{"formula": "CdHgSSe", "sg": "P222", "case": "2 + 2 superlattice", "xc": "PBE", "mean distance from Hg to its 4 nearest neighbours [Å]": 2.655}